Compound; Case; Functional; Remark; Result
methylated a-SiO₂ slab modeling SiOCH, bearing 2.8 Si-CH₃ groups and 1.4 OH groups per nm²; "reaction O-[C3H9Si]* + Ru(dmpd)2 → O-Ru(dmpd)* + [C3H9Si]dmpd (Ru(dmpd)2 = bis(2,4-dimethylpentadienyl)ruthenium) at a full inhibitor layer of (dimethylamino)trimethylsilane (bound by SiMe3(NMe2) + H* → SiC3H9* + C2H7N; 0.7 per nm²), 1.45 nm² cell"; optB88-vdW//r2SCAN+rVV10; "not checked against measurements; from a constrained structure, not a true saddle; one patch of a glass that a learned potential made; the slab may have a lower form"; "transition-state level, with the zero of energy at the separated reactants 2.04 eV; activation barrier relative to the adsorbed state 2.94 eV"
a-InGaZnO₄ (cooling rate 3 K/ps); "O atom (bonded to 1 In and 2 Ga; 2.37 Å from the defect) at an O vacancy holding one H (charge -1; as H on metal; the missing O was bonded to 2 In, 1 Ga and 1 Zn; nearest metals Zn at 1.7 Å, Ga at 1.7 Å, In at 2.0 Å, In at 2.3 Å and Zn at 3.2 Å)"; LAK on r2SCAN geometries; "such values missed their lab check; a learned potential made the glass; it may ionize in a larger cell; metals trap two of the electrons, and in HSE06 such forms are almost never as stable as charge +1"; ¹⁷O quadrupolar coupling constant C_Q 3.43 MHz
a-HfO₂; reaction Hf-O + NH3 → Hf-NH2 + H-O of one molecule with one Hf-O bond, at one 2.25 Å bond picked as typical, with the attacked Hf bonded to 6 O, and the leaving O to 3 Hf at angles of 106° and 140° to the bond; transition-state theory on r2SCAN+rVV10; "not checked against measurements; a learned potential made the glass; other bonds change too; includes the molecule's move from another atom, where it may react more easily; the attacked bond doesn't fully break; no tunnelling or back reaction"; "log10 prefactor (s⁻¹, incl. ZPE term, 25 °C) 14.9; log10 prefactor (s⁻¹, incl. ZPE term, 400 °C) 13.9; log10 prefactor (s⁻¹, incl. ZPE term, 900 °C) 13.5"
the reaction MoO2Cl2* → MoOCl2* + O* on Mo(110) precovered with 5.3 H per nm²; 1.12 nm² cell; RPBE//rev-vdW-DF2; -; "energy of the activated complex relative to the reactant in the gas phase -2.63 eV; difference in gas-referenced transition-state energy between the covered and clean surfaces (covered − clean) 0.18 eV"
lone Ru adatom at an A step (square microfacet) of Ru(0001), with Ti at every third step-edge site; -; transition-state theory on r2SCAN+rVV10 with PBEsol's prefactor; "this method missed its lab check on barriers; the adatom is metastable, as it's lower once it enters or rearranges the surface; the slab's magnetism may be an artefact; the added element's arrangement is assumed"; "downhill hop rate across the step edge, per path, 25 °C 9.4e-05 s⁻¹; downhill hop rate across the step edge, per path, 100 °C 0.20 s⁻¹; downhill hop rate across the step edge, per path, 250 °C 1300 s⁻¹; downhill hop rate across the step edge, per path, 400 °C 160000 s⁻¹"
non-crystalline Al₂O₃ with 7.2 surface OH groups per square nanometer; reaction Hf(OiPr)4 → Hf(OiPr)3* + OiPr* (Hf(OiPr)4 = tetraisopropoxohafnium), 2.22 nm² cell, gas at 10 Pa; transition-state theory on r2SCAN+rVV10; "this method missed its lab check on sticking probabilities; a higher saddle may lie on the way; an unconfirmed saddle; includes a surface proton's move; one patch of a glass that a learned potential made; other bonds change too; the saddle may be that of another motion; the slab has a lower form; with estimated vibrations"; "lg(A/s⁻¹) for the forward reaction of the adsorbed reactant, T = 250 °C 13.1; log10[k(250 °C)/s⁻¹] for the adsorbed precursor state reacting 11.7"